* amorphous Si3N4 with 4.3 NH2 and 4.3 NH per nm², RuO4 adsorbed on a full inhibitor layer of CF3COOH (bound by CF3COOH + NH2* → C2O2F3* + NH3; 3.4 per nm²), less one molecule per cell,, 1.16 nm² cell: r2SCAN+rVV10 (remark: one patch of a glass that a learned potential made; the slab has a lower form) minimum Ru(molecule)–N(surface) distance 3.16 Å, precursor Ru height above the top non-hydrogen atom of the undisturbed layer -1.5 Å, net Bader charge on the adsorbed molecule -0.04 e